With r2SCAN, we obtain for trigonal indium aluminum nitride (In2AlN3) [P-3m1] ((0001) plane strained biaxially by -2.4%) an E(ε) − E(0) of 21.19 meV per atom and an average in-plane stress (tensile positive) of -12.86 GPa.
With PBEsol, we obtain for trigonal Cd4Zn2Se5Te [P3m1] (at 0.5 GPa) a lowest optical-branch frequency at the BZ center (negative for an imaginary mode) of 21.10 1/cm.
With PBEsol, we obtain for rhombohedral Mn5SSe3Te [R3m] (same cell size and shape as Zn5SSe3Te) a density of states N(E) averaged over approximately E_F ± 0.2 eV of 0.721 states/eV per atom, a spin polarisation near the Fermi level of -24.17 % and a largest on-site spin moment of 4.109 Bohr magnetons.
With PBEsol, we obtain for tetragonal Au5SiP [P4/mmm] an elastic tensor component C33 of 161.2 GPa, an elastic tensor component C44 of 35.36 GPa, a Hill-averaged Poisson ratio of 0.423, a v_L (polycrystal) of 3.427 km/s, an aggregate shear-wave velocity V_S of 1.254 km/s and a Debye temperature Θ_D from the average sound velocity of 164.0 K.
With SevenNet-0 (machine-learned potential), we obtain for tetragonal hafnium titanium niobium nitride (HfTiNbN3) [I4mm] a lowest optical-branch frequency at the BZ center (negative for an imaginary mode) of 85.35 1/cm.
Calculations on tetragonal intermetallic Ir5Pt3 [P4/mmm] (at 7.5 GPa) with HSE06 yield a density of states N(E) averaged over approximately E_F ± 0.2 eV of 0.940 states/eV per atom.
Calculations on trigonal Al2BAs3 [P3m1] with r2SCAN yield a calculated direct band gap of 0.704 eV.
With r2SCAN+rVV10+SOC, we obtain for Pd5GeP [P4/mmm] a density of states N(E) averaged over approximately E_F ± 0.2 eV of 0.426 states/eV per atom.
Calculations on cubic zinc thallium fluoride (ZnTlF3) [Pm-3m] with PBEsol yield a highest Γ-point phonon frequency of the simulation cell of 468.9 1/cm.
Calculations on 2H delafossite AgAlO2 (+2.25% uniaxial strain parallel to [1-100]) with PET-OMAD-S+D3(BJ) (machine-learned potential) yield an E(ε) − E(0) of 4.539 meV per atom and an axial stress under uniaxial loading (tensile positive) of 5.967 GPa.
With LDA, we obtain for tetragonal silver manganese selenide (AgMnSe2) [I-42d] (remark: not the ground state) a ΔE_f of -0.06 eV per atom.
With revM06, we obtain for tetragonal AgZnPO4 [I-4] ((001) plane strained biaxially by +1.6%) a calculated band-gap energy of 5.78 eV.
With SevenNet-0 (machine-learned potential), we obtain for tetragonal strontium barium silicide (SrBaSi) [P4_2/mmc] a shear modulus (VRH average) of 6.36 GPa, an aggregate Young's modulus Y (VRH) of 17.56 GPa, an elastic tensor component C11 of 33.58 GPa, an elastic tensor component C12 of 26.17 GPa, an elastic tensor component C13 of 13.17 GPa and an elastic tensor component C33 of 46.07 GPa.
With SevenNet-l3i5 (machine-learned potential), we obtain for tetragonal Ga2SiSe [I-42d] ((100) plane strained biaxially by -0.5%) an E(ε) − E(0) of 0.252 meV per atom and an average in-plane stress (tensile positive) of -0.334 GPa.
Calculations on tetragonal cesium calcium cadmium antimonide (Cs2CaCdSb2) [P-4m2] with r2SCAN yield a harmonic mean of the directional hole effective masses of 0.642 m₀.
With LDA, we obtain for B3 BeS an average volume per atom of 13.9 Å³/atom.
With HSE06+D3, we obtain for orthorhombic AlInO2Cl2 [Pmm2] (remark: without LO-TO splitting) a highest-frequency Γ mode without LO–TO splitting of 747 1/cm.
With r2SCAN, we obtain for monoclinic Cs5H3F2 [C2/m] a lowest optical-branch frequency at the BZ center (negative for an imaginary mode) of 35.89 1/cm, an ε_∞ (isotropic average) of 2.641 and a n_∞ (orientational average) of 1.625.
With BLYP, we obtain for hexagonal intermetallic LaIrAu [P-6m2] a density of states N(E) averaged over approximately E_F ± 0.2 eV of 0.974 states/eV per atom and a Fermi velocity averaged over the Fermi surface of 2.498 10⁵ m/s.
Calculations on trigonal Sr3SSe2 [P-3m1] (at 2 GPa) with r2SCAN yield a static dielectric constant κ of 9.9.
With mBEEF, we obtain for tetragonal calcium gold arsenide (CaAuAs) [I4_1md] (remark: doubtful) a ΔE relative to P63mc of 68.27 meV per atom.
Calculations on K2N3Br [P4/mbm] with HSE06 yield a ρ of 2.493 g/cm³, an average nearest-neighbor distance of 2.161 Å, a lattice parameter a of 5.948 Å, a c-axis lattice parameter of 7.536 Å and a ⟨d⟩ from the K site to its 4 NNs of 2.957 Å.
Calculations on orthorhombic Sc3SeS2 [Cmcm] with r2SCAN+rVV10 yield a density of states N(E) averaged over approximately E_F ± 0.4 eV of 0.603 states/eV per atom.
With r2SCAN, we obtain for tetragonal hafnium zirconium rhodium arsenide (HfZrRh2As2) [P-4m2] a lowest optical-branch frequency at the BZ center (negative for an imaginary mode) of 128.2 1/cm.
With DD-PBE0, we obtain for hexagonal SiS2 [P6_322] a calculated direct band gap of 3.248 eV.
Calculations on Sr2IrGe [R3m] with HSE06 yield a calculated band-gap energy of 0.00 eV.
With optPBE-vdW, we obtain for AlB2-type TiB2 [P6/mmm] a calculated band-gap energy of 0.00 eV. When it is measured, the band gap is 0 eV (a metal, no gap).
With LDA, we obtain for rhombohedral intermetallic Mg3TiRh4 [R-3m] an average volume per atom of 14.1 Å³/atom.
Calculations on rhombohedral potassium barium strontium iodide (K2BaSrI6) [R3] ((0001) plane strained biaxially by -1.5%) with PBEsol yield an E(ε) − E(0) of 1.043 meV per atom and an average in-plane stress (tensile positive) of -0.225 GPa.
Calculations on CoAg2SnTe4 [I-42m] with r2SCAN (remark: not the ground state) yield a density of states N(E) averaged over approximately E_F ± 0.2 eV of 0.169 states/eV per atom, a spin polarisation near the Fermi level of -20.07 % and a largest on-site spin moment of 2.308 Bohr magnetons.
With r2SCAN, we obtain for rhombohedral magnesium scandium hafnium oxide (MgSc2HfO6) [R-3] (remark: doubtful) an electron band mass of 3.00 m₀.
Calculations on cubic rhodium platinum silicide (RhPtSi) [F-43m] with r2SCAN yield an elastic tensor component C44 of 55.66 GPa, a Hill-averaged Poisson ratio of 0.338, a v_L (polycrystal) of 5.332 km/s, an aggregate shear-wave velocity V_S of 2.640 km/s and a Debye temperature Θ_D from the average sound velocity of 359.2 K.